| formula | space group | case | theory | remark | result |
|---|---|---|---|---|---|
| quartz (SiO₂) | P3₂21 | N-for-O substitution next to a N-for-O substitution, charge -1, spin 1/2, about C1 symmetry, nucleus: O with 2 Si at 1.60 to 1.63 Å, 2.68 Å from the atom with the most spin | DD-PBE0 on HSE06 geometries | HSE06, which gave the structure, may spread the hole too far | isotropic ¹⁷O HFCC -12.6 MHz; axial component of the ¹⁷O hyperfine tensor, (A∥ − A_iso)/2 -3.64 MHz; ¹⁷O nuclear quadrupole coupling e²Qq/h -5.38 MHz; integrated spin magnetization in the atom's Voronoi volume 0.020 electrons |
| monoclinic HfO₂ | - | O interstitial next to an O interstitial, charge +1, spin 1/2, about C1 symmetry, nucleus: O with 1 O at 1.46 Å and 3 Hf at 2.11 to 2.37 Å, part of the defect, 3.79 Å from the atom with the most spin | DD-PBE0 on HSE06 geometries | - | isotropic ¹⁷O HFCC 0.71 MHz; axial component of the ¹⁷O hyperfine tensor, (A∥ − A_iso)/2 -0.16 MHz; ¹⁷O nuclear quadrupole coupling e²Qq/h -17.6 MHz; integrated spin magnetization in the atom's Voronoi volume -0.001 electrons |
| alpha-Al₂O₃ | R3̄c | C-for-Al substitution next to an O interstitial, charge 0, spin 1/2, about C1 symmetry, nucleus: O with 1 C at 1.32 Å and 2 Al at 1.93 to 1.98 Å, 3.45 Å from the atom with the most spin | r2SCAN on HSE06 geometries | this charge is never the stable one; in a test radical the isotropic part was over 25% off the all-electron value | isotropic ¹⁷O HFCC -9.31 MHz; axial component of the ¹⁷O hyperfine tensor, (A∥ − A_iso)/2 -7.07 MHz |